methyl-terminated OSG (SiCOH) with Me/Si = 1.0 (Si22C22O33H66 cell), reaction Si-CH3 + HF → Si-F + CH4 of one molecule with one Si-CH3 bond, attack at the Si of one SiO3C1 unit, 1.84 Å bond taken as typical, leaving C attached to 3 H and 1 Si at 110°, 111° and 113° to this bond
functional: transition-state theory on r2SCAN+rVV10
remark: not checked against measurements; the glass is a bond-switching model; no tunnelling or back reaction
log10 prefactor (s⁻¹, incl. ZPE term, 25 °C): 13.4
base-10 logarithm of the unimolecular rate constant in s⁻¹ for reaction of the pre-reactive complex at 400 °C: -2.2
log10 per-bond rate (s⁻¹, equilibrated with 1 bar of gas, 400 °C): -5.3
log10 prefactor (s⁻¹, incl. ZPE term, 400 °C): 12.5
base-10 logarithm of the unimolecular rate constant in s⁻¹ for reaction of the pre-reactive complex at 900 °C: 3.8
log10 per-bond rate (s⁻¹, equilibrated with 1 bar of gas, 900 °C): -0.8

hydrogenated amorphous silicon carbonitride (SiCN:H) with 39% H (modelled as Si36N22C28H54), reaction Si-H + HF → Si-F + H2 of one molecule with one Si-H bond, at one 1.5 Å bond picked for a low product, with the attacked Si bonded to 1 H, 2 N and 1 C, and the leaving H to 1 Si
functional: transition-state theory on r2SCAN+rVV10
remark: not checked against measurements; the glass is a bond-switching model; no tunnelling or back reaction
log10 prefactor (s⁻¹, incl. ZPE term, 25 °C): 13.2
base-10 logarithm of the unimolecular rate constant in s⁻¹ for reaction of the pre-reactive complex at 400 °C: 2.1
log10 per-bond rate (s⁻¹, equilibrated with 1 bar of gas, 400 °C): -1.3
log10 prefactor (s⁻¹, incl. ZPE term, 400 °C): 12.5
base-10 logarithm of the unimolecular rate constant in s⁻¹ for reaction of the pre-reactive complex at 900 °C: 6.3
log10 per-bond rate (s⁻¹, equilibrated with 1 bar of gas, 900 °C): 1.9

amorphous-phase Si2N2O, reaction Si-N + H2O → Si-OH + H-N of one molecule with one Si-N bond, attack at Si bearing 1 O and 3 N, on one 1.87 Å bond picked for its low-lying product, the leaving N shared by 3 Si at 89° and 153° to the bond
functional: transition-state theory on r2SCAN+rVV10
remark: not checked against measurements; a learned potential made the glass; the highest of 2 saddles; a higher saddle may lie on the way; no tunnelling or back reaction
log10 prefactor (s⁻¹, incl. ZPE term, 25 °C): 13.1
base-10 logarithm of the unimolecular rate constant in s⁻¹ for reaction of the pre-reactive complex at 400 °C: 3.9
log10 per-bond rate (s⁻¹, equilibrated with 1 bar of gas, 400 °C): -0.4
log10 prefactor (s⁻¹, incl. ZPE term, 400 °C): 12.4
base-10 logarithm of the unimolecular rate constant in s⁻¹ for reaction of the pre-reactive complex at 900 °C: 7.2
log10 per-bond rate (s⁻¹, equilibrated with 1 bar of gas, 900 °C): 1.7

phosphosilicate glass with one P to eight Si (modelled as Si32P4O74), reaction P-O + HCl → P-Cl + H-O of one molecule with one P-O bond, at one 1.58 Å bond picked for a low product, with the attacked P bonded to 4 O, and the leaving O to 1 P and 1 Si at an angle of 143° to the bond
functional: transition-state theory on r2SCAN+rVV10
remark: not checked against measurements; the glass is a bond-switching model; rough, as the saddle's unstable mode wasn't resolved; no tunnelling or back reaction
log10 prefactor (s⁻¹, incl. ZPE term, 900 °C): 12.7

OSG (SiCOH) with two methyl groups per three Si atoms (modeled as Si27C18O45H54), reaction Si-O + H2O → Si-OH + H-O of one molecule with one Si-O bond, one site chosen for a low-lying TS, d(Si–O) = 1.63 Å, ∠Si–O–Si = 126°, 4 O on the attacked Si, 2 Si on the leaving O
functional: transition-state theory on r2SCAN+rVV10
remark: not checked against measurements; the glass is a bond-switching model; no tunnelling or back reaction
log10 prefactor (s⁻¹, incl. ZPE term, 25 °C): 13.1
base-10 logarithm of the unimolecular rate constant in s⁻¹ for reaction of the pre-reactive complex at 400 °C: 2.3
log10 per-bond rate (s⁻¹, equilibrated with 1 bar of gas, 400 °C): -1.2
log10 prefactor (s⁻¹, incl. ZPE term, 400 °C): 12.2
base-10 logarithm of the unimolecular rate constant in s⁻¹ for reaction of the pre-reactive complex at 900 °C: 6.2
log10 per-bond rate (s⁻¹, equilibrated with 1 bar of gas, 900 °C): 1.5

B- and P-doped silica glass with B:P:Si = 3:2:14 (simulated as Si28B6P4O75), reaction B-O + H2 → B-H + H-O of one molecule with one B-O bond, one scissile bond (1.37 Å, chosen for a low TS), attacked B center bound to 3 O, leaving-group O to 1 B and 1 Si at 129° to the scissile bond
functional: transition-state theory on r2SCAN+rVV10
remark: not checked against measurements; the glass is a bond-switching model; the highest of 2 saddles; no tunnelling or back reaction
log10 prefactor (s⁻¹, incl. ZPE term, 900 °C): 12.2

amorphous Si40C44H60 (SiC:H, [H] = 42 at.%), reaction Si-CH3 + HF → Si-F + CH4 of one molecule with one Si-CH3 bond, at one representative 1.88 Å Si–C bond, attacked Si coordinated by 1 H and 3 C, leaving C by 3 H and 1 Si at 109°, 111° and 115° to that bond
functional: transition-state theory on r2SCAN+rVV10
remark: not checked against measurements; the glass is a bond-switching model; no tunnelling or back reaction
log10 prefactor (s⁻¹, incl. ZPE term, 25 °C): 14.1
base-10 logarithm of the unimolecular rate constant in s⁻¹ for reaction of the pre-reactive complex at 400 °C: 3.6
log10 per-bond rate (s⁻¹, equilibrated with 1 bar of gas, 400 °C): -5.0
log10 prefactor (s⁻¹, incl. ZPE term, 400 °C): 13.6
base-10 logarithm of the unimolecular rate constant in s⁻¹ for reaction of the pre-reactive complex at 900 °C: 7.7
log10 per-bond rate (s⁻¹, equilibrated with 1 bar of gas, 900 °C): -0.2

FSG dielectric (SiOF) with [F] = 7 at.% (Si36F8O68), reaction Si-O + H2O → Si-OH + H-O of one molecule with one Si-O bond, single reaction site chosen for low ETS and low E_product, 1.63 Å bond, first shell of attacked Si: 4 O, of leaving O: 2 Si, θ(Si–O–Si) = 123°
functional: transition-state theory on r2SCAN+rVV10
remark: not checked against measurements; the glass is a bond-switching model; no tunnelling or back reaction
log10 prefactor (s⁻¹, incl. ZPE term, 25 °C): 13.5
base-10 logarithm of the unimolecular rate constant in s⁻¹ for reaction of the pre-reactive complex at 400 °C: 5.9
log10 per-bond rate (s⁻¹, equilibrated with 1 bar of gas, 400 °C): 1.3
log10 prefactor (s⁻¹, incl. ZPE term, 400 °C): 12.5
base-10 logarithm of the unimolecular rate constant in s⁻¹ for reaction of the pre-reactive complex at 900 °C: 8.4
log10 per-bond rate (s⁻¹, equilibrated with 1 bar of gas, 900 °C): 2.9

amorphous SiO2 of ordinary density, built by bond switching, reaction Si-O + H2O → Si-OH + H-O of one molecule with one Si-O bond, at one 1.63 Å bond picked for a low transition state, with the attacked Si bonded to 4 O, and the leaving O to 2 Si at an angle of 130° to the bond
functional: transition-state theory on r2SCAN+rVV10
remark: not checked against measurements; the glass is a bond-switching model; no tunnelling or back reaction
log10 prefactor (s⁻¹, incl. ZPE term, 25 °C): 14.7
base-10 logarithm of the unimolecular rate constant in s⁻¹ for reaction of the pre-reactive complex at 400 °C: 8.8
log10 per-bond rate (s⁻¹, equilibrated with 1 bar of gas, 400 °C): 2.3
log10 prefactor (s⁻¹, incl. ZPE term, 400 °C): 13.6
base-10 logarithm of the unimolecular rate constant in s⁻¹ for reaction of the pre-reactive complex at 900 °C: 10.5
log10 per-bond rate (s⁻¹, equilibrated with 1 bar of gas, 900 °C): 3.5